Calculated properties

Calculations on the 12 O atoms (those within 4 Å of the defect) at an O vacancy (charge 0; the missing O was bonded to 1 Ga and 2 Zn; nearest metals Ga at 1.6 Å, Zn at 1.7 Å, Zn at 2.1 Å, Zn at 2.9 Å and Ga at 3.0 Å) in InGaZnO4 (amorphous, low density, 5.24 g/cm³) with r²SCAN (remark: not checked against measurements; a learned potential made the glass; includes a lasting rearrangement of the glass) yield an average initial-state O 1s BE shift vs. the same atoms in the defect-free cell of 0.04 eV.

With r2SCAN on r2SCAN+rVV10 geometries, we obtain for a C atom (in a molecule with no bond to the surface; bonded to 3 H and O) of intact adsorbed MeOH on α-cristobalite SiO2(101) slab terminated by 2.4 Me3SiO and 2.4 OH groups per nm² of surface (coverage 0.61 per nm²) (remark: one of several forms of this termination) a ground-state Bader charge of C of 0.49 e, a q_Bader(C) with the core hole (hole charge included) of -0.57 e and a number of electrons gained by the adsorbate on core-hole formation from Bader analysis, which overestimates the charge transfer of 0.10.

With ωB97M-V//ωB97X-D3(BJ), we obtain for the reactant complex (RC) of the protolysis MoOCl4(g) + HCOOH(g) → MoO(HCOO)Cl3(g) + HCl(g) (singlet) (remark: not checked against measurements) an enthalpy relative to the separated reactants at 298 K of -64.6 kJ/mol.

With r2SCAN ΔSCF on r2SCAN+rVV10 geometries, we obtain for a surface Co atom (bonded to 7 Si, and to Al of the adsorbate; 0.6 Å below the adsorbate-free surface's top heavy atom) beside reacted AlMe2(OiPr) (split into C4H10AlO (on Co and Si) and CH3 (on Si)) on clean Si-Co-Si trilayer-terminated CoSi2(111) (coverage 0.91 per nm²) (remark: its lab check passed, but had no case like this; other products may be lower) a ΔBE(Co 2p3/2) vs. the substrate peak of -0.02 eV, a Co 2p3/2 CLS in the initial-state approximation, relative to the substrate peak of 0.05 eV and a final-state term of ΔEB(Co 2p3/2) relative to the substrate peak of -0.07 eV.

Calculations on single Al atom on freestanding pristine monolayer InSe (where it lands) with r2SCAN+rVV10 yield an Al Bader charge of 0.83 e and a d_min(Al–Se) of 2.82 Å.

With PBEsol ΔSCF on r2SCAN+rVV10 geometries, we obtain for an F atom (in F3S; bonded to S; F-S 1.73 Å) of reacted SF6 (split into F3S (on Si) and 3 × F (on Ti)) on clean C54 TiSi2(001) surface (coverage 0.64 per nm²) (remark: not checked against measurements; the thin slab distorts; the surface is metastable, as it has a lower form; other products may be lower; a charge-transfer final state, so the main line may lie higher) a BE(F 1s) + Φ(adsorbate-free surface) − BE(F 1s, F bonded to S in SF6 gas) of -7.27 eV.

With ωB97M-V//ωB97X-D3(BJ), we obtain for the gas-phase dissociation Se(NH2)(OiPr) → Se(OiPr) + NH2 (remark: not checked against measurements) a dissociation energy at 0 K of 2.55 eV.

Calculations on solute Ru at a Σ = 3 (110) twist boundary in BCC Mo (one solute atom per 0.84 nm²) with RPBE (remark: the same calculation in r2SCAN missed its lab check) yield an E_seg,min (from a bulk Mo substitutional site, negative if bound) of -0.39 eV.